Calculated properties

| compound | symmetry | system | method | remark | result |
|---|---|---|---|---|---|
| (001) K₂CdGeSe₄ surface | I4̄2m | film 6.8 angstroms in thickness | HSE06 | - | mean distance to the nearest neighbour 2.600 Å; distance between the film's outermost nuclei 7.539 Å; shortest distance between two atoms 2.277 Å |
| (112̄0) Mg₄IrPtAl₂ surface | P6̄m2 | film 6.5 angstroms in thickness | r²SCAN | - | mean distance to the nearest neighbour 2.616 Å; distance between the film's outermost nuclei 4.763 Å; shortest distance between two atoms 2.381 Å |
| (112̄0) ordered Sc₀.₅Al₀.₅N surface | P3m1 | film 8.3 angstroms in thickness | r²SCAN | - | mean distance to the nearest neighbour 1.924 Å; distance between the film's outermost nuclei 7.056 Å; shortest distance between two atoms 1.794 Å |
| (101̄0) Zn₃S₂Te surface | P6₃mc | film 3.4 angstroms in thickness | HSE06 | - | mean distance to the nearest neighbour 2.245 Å; distance between the film's outermost nuclei 3.250 Å; shortest distance between two atoms 2.099 Å |
| NiI₃ | R3̄ | two-dimensional (2D) nanosheet, 1L | r2SCAN+D3(BJ) | - | mean distance to the nearest neighbour 2.660 Å; height between the outermost atoms 3.123 Å; lattice constant a 6.665 Å |
| (100) ZrAgAl surface | Cmcm | film 9.3 angstroms in thickness | r²SCAN | - | mean distance to the nearest neighbour 2.709 Å; distance between the film's outermost nuclei 8.178 Å; shortest distance between two atoms 2.602 Å |
| CuGeO3 | C2/m | sheet, 1 layer | HSE06+D3 | not the ground state | mean distance to the nearest neighbour 1.794 Å; height between the outermost atoms 6.244 Å; lattice constant a 2.929 Å; lattice constant b 11.10 Å |
| (112̄0) Ba₃Au surface | R3̄m | film 11.5 angstroms in thickness | r²SCAN | - | mean distance to the nearest neighbour 3.544 Å; distance between the film's outermost nuclei 9.361 Å; shortest distance between two atoms 3.194 Å |